Computed values

We ran r2SCAN+rVV10 on monoclinic Ba2 Rh1 (space group C2/m, No. 12) and found that its volume is 38.5 Å³/atom. We ran DFT-r2SCAN on orthorhombic Ca4 Ga3 Pd1 (space group Pmm2, No. 25) and found that its volume is 25.6 Å³/atom. We ran DFT-r2SCAN on orthorhombic Ga5 Mg2 Pt3 (space group Cmc21, No. 36) and found that its volume is 16.9 Å³/atom. We ran DFT-r2SCAN on La3AuAl3Sn2 (space group P-62m) and found that its volume is 25.5 Å³/atom. When monoclinic Cs2 S2 Sn1 Te1 (space group C2/m, No. 12) is calculated with r2SCAN+rVV10, the volume is 38.9 Å³/atom. We ran r2SCAN+rVV10 on CsTl2Bi2Cl9 (space group P-3m1) and found that its volume is 31.6 Å³/atom. When orthorhombic Al3 Fe1 Sc12 (space group Cmmm, No. 65) is calculated with DFT-r2SCAN, the volume is 21.6 Å³/atom. We ran DFT-r2SCAN on hexagonal Al2 Hf6 Ni1 (space group P-62m, No. 189) and found that its volume is 19.5 Å³/atom.